1. SiO2(101) (α-cristobalite, single SiOH: 4.9 nm⁻²), surface O atom (bonded to Si, and to Al of the adsorbate; 0.3 Å below the adsorbate-free surface's top heavy atom) beside the adsorbed product of the step O-AlEt2* → O-Al(CH2CH2)* + C2H6 (earlier: AlEt3 monomer binds at O-H and loses Et as C2H6), θ = 0.61 nm⁻²: r2SCAN on r2SCAN+rVV10 geometries (remark: the product may have lower forms) ground-state partial charge on O from Bader analysis -1.64 e, O Bader charge (core-hole state, incl. hole charge) -0.90 e
2. (111)-twinned MnP-type NiSi with Si replaced by P at the twin boundary, with 0.88 solute atoms per square nanometre: LAK + Landauer transport (remark: the same calculation in r2SCAN missed its lab check on pure metals' clean boundaries; may not be converged) excess specific resistance relative to the clean boundary -0.020 fΩ m², specific resistance (resistance × area) 1.61 fΩ m², mean reflection coefficient for electrons 49.4 %, Landauer–Büttiker conductance per unit area 0.3072 ×10¹⁵ S/m²
3. (111) aluminium nitride surface in F-43m, cubic, N atom 0.62 Å below the topmost atom on the Al-terminated face of a relaxed 20.2 Å thick (1×1) slab, opposite face N-terminated, cleaved between planes 1.89 Å apart: r²SCAN (remark: may depend on the slab's thickness) atomic displacement along the outward surface normal from the bulk-truncated position 0.01 Å, lateral displacement relative to the bulk-terminated position 0.00 Å, q_Bader -2.55 e, d_min(N-Al) 1.888 Å, atomic moment μat 0.03 μ_B
4. the reaction Ni(Me-amd)2* → Ni(CH3NC(CH3)NCH2)(Me-amd)* + H* on Al/Ni-terminated NiAl(110) precovered with 5.5 C2H5 per nm², 1.64 nm² cell, Me-amd: N,N'-dimethylacetamidinate: harmonic transition-state theory on RPBE//rev-vdW-DF2 (remark: the barrier may be far too high, as the path may not begin at the reactant's lowest pose; counts from the reactant's rearranged layer; the top may be too high, as its layer is in a higher form than the reactant's; the search may have missed a lower arrangement of the layer; getting through the layer probably has a higher barrier; may be too fast, as any rise to the separated fragments isn't counted) log10 of the unblocked reaction probability per gas-surface encounter at 300 °C (no blocking by the layer) -56.1